## perovskite SrTiO3 with 1 La for Sr and 1 N for O in 8 formula units, lowest arrangement found, stress-free, space group P1, pseudocubic axes a ≤ b ≤ c, single domain at 0 K and fixed strain
DFT (PBEsol) results
remark: the same calculation in r2SCAN+rVV10 missed its lab check; functionals disagree on whether it's polar; seems to include a switch that may be irreversible; the cell is polar, so this may be a frozen ferroelectric's response; omits the quantum motion that keeps real SrTiO3 non-polar
dielectric constant along c between fields of ±1 MV/cm: 256
dielectric polarization induced by a c-axis bias of 1 MV/cm of the stiffer polarity: 13.23 μC/cm2
capacitive energy density on charging to 1 MV/cm along +c or −c, whichever is dielectrically stiffer: 5.47 J/cm³
P_ind (1 MV/cm, c axis, softer polarity): 31.99 μC/cm2
energy stored per unit volume at 1 MV/cm with the field along c in the more easily polarised sense: 6.66 J/cm³

## anatase TiO2 with 2 Ti replaced by Te in a supercell of 8 formula units, one quasi-random cell, stress-free, space group P-1, the ideal anatase cell's axes a ≤ b, single domain at 0 K and fixed strain
DFT-LDA results
remark: the same calculation in r2SCAN+rVV10 missed its lab check
dielectric constant along c between fields of ±1 MV/cm: 41.6
polarization change ΔP along c under an applied field of 1 MV/cm: 3.60 μC/cm2
energy-storage density W at E = 1 MV/cm (E ∥ c): 1.80 J/cm³

## anatase TiO2 co-doped with 1 Y and 1 Ta on Ti sites per 8 formula units, lowest arrangement found, stress-free, space group P1, the ideal anatase cell's axes a ≤ b, single domain at 0 K and fixed strain
DFT (PBEsol) results
remark: the same calculation in r2SCAN+rVV10 missed its lab check; the cell is polar, so this may be a frozen ferroelectric's response
secant permittivity along a between ±1 MV/cm: 57.0
P(1 MV/cm) − P(0) along a in the stiffer sense: 4.95 μC/cm2
dielectric energy density under 1 MV/cm applied in the less polarizable sense along a: 2.42 J/cm³
dielectric polarisation induced along a by a 1 MV cm⁻¹ field in the higher-permittivity sense: 4.96 μC/cm2
a-axis stored energy density U at 1 MV/cm for the softer polarity: 2.46 J/cm³

## rutile-structured TiO2 with Ti-site Sn substitution (1 in 8 f.u.), (001) film at 0% biaxial strain, space group C2/m, the ideal rutile cell's axes a ≤ b, single domain at 0 K and fixed strain
r2SCAN+rVV10 with PBEsol's Born charges and ε∞ results
remark: this method missed its lab check; undoped rutile TiO2 comes out much too soft
ΔD/(ε0 ΔE) normal to the film between E = ±1 MV/cm: 182
change in out-of-plane polarization from 0 to 1 MV/cm: 16.03 μC/cm2
ESD (1 MV/cm, field normal to film): 7.32 J/cm³